First-principles data

| crystal | space group | system | theory | remark | result | measured |
|---|---|---|---|---|---|---|
| CdZrN2 | I41/amd | - | DFT-PBEsol | - | hole mass (harmonic mean over directions) 0.569 m_e; shear modulus (Hill average) 84.14 GPa; Young's modulus (Hill average) 218.8 GPa; elastic constant C11 335.2 GPa; elastic constant C12 168.4 GPa | - |
| rhombohedral sulfur | R-3 | (0001) in-plane biaxial strain of +1.5% | MGGAC | doubtful | hole mass (harmonic mean over directions) 2.931 m_e | - |
| chlorine pentafluoride | Cmc21 | - | r²SCAN+D3(BJ) | doubtful: two programs disagree under rev-vdW-DF2 | hole mass (harmonic mean over directions) 2.692 m_e | - |
| C20H19NO4 | P-1 | - | TASK | doubtful | hole mass (harmonic mean over directions) 5.179 m_e | - |
| magnesium metaborate | I4/m | - | r²SCAN+D3(BJ) | - | hole mass (harmonic mean over directions) 4.767 m_e | - |
| InBiSi2O7 | C2 | - | DFT-r2SCAN | doubtful | hole mass (harmonic mean over directions) 1.302 m_e | - |
| Ca2CrO3Br | P4/nmm | - | r²SCAN+D3(BJ) | not the ground state | hole mass (harmonic mean over directions) 2.972 m_e; shear modulus (Hill average) 43.50 GPa; Young's modulus (Hill average) 104.8 GPa; elastic constant C11 204.9 GPa; elastic constant C12 57.83 GPa; elastic constant C13 25.52 GPa | - |
| Sc2Bi2Sb2Te9 | Cm | at 1 GPa | rev-vdW-DF2 | - | hole mass (harmonic mean over directions) 0.198 m_e | - |
| SrHfGe2O6 | F-43m | - | DFT (LDA) | doubtful | hole mass (harmonic mean over directions) 1.289 m_e | - |
| barium chromate | I41/a | - | DFT-PBEsol | - | hole mass (harmonic mean over directions) 2.311 m_e | - |
| FeNb2S6 | Cm | -0.8% [010] uniaxial strain | HSE06+D3 | doubtful: two programs disagree under rVV10 | hole mass (harmonic mean over directions) 1.925 m_e | - |
| GeSiO4 | P-421m | (001) in-plane biaxial strain of +0.8% | DFT-r2SCAN | - | hole mass (harmonic mean over directions) 1.315 m_e; energy relative to the unstrained cell 1.333 meV/atom; mean in-plane stress, positive in tension 3.621 GPa | - |
| ZnIn3AsTe4 | P1 | - | DFT-r2SCAN | - | hole mass (harmonic mean over directions) 0.214 m_e | - |
| HfSiO4 | I41/amd | +0.75% uniaxial strain along [110] | DFT-PBEsol | - | hole mass (harmonic mean over directions) 2.222 m_e; energy relative to the unstrained cell 0.280 meV/atom; uniaxial stress, positive in tension 1.234 GPa | - |
| NaInCr2O8 | C2/m | - | DFT-PBEsol | doubtful | hole mass (harmonic mean over directions) 2.395 m_e | - |
| HfO3 | Cmcm | - | N12 | doubtful | hole mass (harmonic mean over directions) 3.527 m_e | - |
| cesium hexafluoroosmate(V) | R-3m | +0.5% [1-100] uniaxial strain | OFR2 | doubtful | hole mass (harmonic mean over directions) 9.082 m_e | - |
| moissanite-6H (silicon carbide) | - | - | HLE17 | - | hole mass (harmonic mean over directions) 0.623 m_e; median energy of the optical transitions 8.158 eV | hole mass = 1 m_e (6H, single overall value) |
| Hf2ZrSiO8 | P-42m | - | DFT-r2SCAN | doubtful | hole mass (harmonic mean over directions) 2.920 m_e | - |
| SrPbW2S8 | I-4 | - | DFT-r2SCAN | - | hole mass (harmonic mean over directions) 1.315 m_e | - |
| CsKCa2As2 | P4mm | - | DFT-PBEsol | - | hole mass (harmonic mean over directions) 0.707 m_e; shear modulus (Hill average) 9.09 GPa; Young's modulus (Hill average) 24.06 GPa; elastic constant C11 46.57 GPa; elastic constant C12 5.97 GPa | - |
| Na3Ba3As2Bi | P-62m | - | BEEF-vdW | - | hole mass (harmonic mean over directions) 0.246 m_e | - |
| GaIn3AlN5 | R3m | - | DFT-r2SCAN | - | hole mass (harmonic mean over directions) 0.227 m_e; shear modulus (Hill average) 68.26 GPa; Young's modulus (Hill average) 179.0 GPa; elastic constant C11 263.2 GPa; elastic constant C12 104.5 GPa | - |
| Rb2TeCl4Br2 | I4/mmm | - | optPBE-vdW | - | hole mass (harmonic mean over directions) 1.521 m_e | - |
| Na2PtC6N6 | P-31m | - | mTASK | doubtful | hole mass (harmonic mean over directions) 4.542 m_e | - |
| CeNF | R-3m | sheared by +3.6% between the [1-100] and [0001] axes | DFT-HSE06 | doubtful | hole mass (harmonic mean over directions) 1.178 m_e | - |
| LaLuSc2Se6 | P3m1 | -3% [1-100] uniaxial strain | DFT-PBEsol | - | hole mass (harmonic mean over directions) 0.291 m_e; energy relative to the unstrained cell -0.813 meV/atom; uniaxial stress, positive in tension 0.161 GPa | - |
| C3H6N8 | P-1 | - | DFT (LDA) | doubtful | hole mass (harmonic mean over directions) 2.837 m_e | - |
| Ag3SO4F | P-43m | - | HLE17 | - | hole mass (harmonic mean over directions) 1.534 m_e | - |
| KInS2 | C2 | - | DFT-r2SCAN | - | hole mass (harmonic mean over directions) 0.938 m_e | - |
| C28H22O2S4 | P21/c | at 1 GPa | rVV10 | - | hole mass (harmonic mean over directions) 1.358 m_e | - |
| Ag2HfSO6 | Fm-3m | at 10 GPa | HLE17 | - | hole mass (harmonic mean over directions) 2.335 m_e | - |